r2SCAN ΔSCF on r2SCAN+rVV10 geometries predicts that a C atom (in C9H9O3Ru; bonded to 3 C and Ru; one of 2 alike) of the adsorbed product of the step Ru(dmbd)(CO)3 → C9H9O3Ru* + H* (Ru(dmbd)(CO)3 dissociates at a C-H bond of one of the diene's methyls; dmbd = 2,3-dimethylbutadiene) on O-precovered Ru(0001) (0.25 ML, hcp sites, 2×2) (areal coverage of 0.99 per square nanometer) (remark: its lab check passed, but had no case like this; the product may have lower forms) has a C 1s binding energy (referenced to the Fermi level, calibrated to one measured line) of 284.69 eV.